| compound | space group | system | theory | calculated energy separation between the highest filled and lowest empty states [eV] |
|---|---|---|---|---|
| Si3Ge5 | P-42m | under -1% of biaxial strain in the (001) plane | GFN1-xTB (tight binding) | 0.187 |
| Ga2AlAsSb2 | Cm | neutral Al interstitial, 36-atom cell | AM05 | 0.000 |